SevenNet-l3i5 (machine-learned potential) gives Hf2Zr3S10 (space group C2/m) a volume of 19.7 Å³/atom.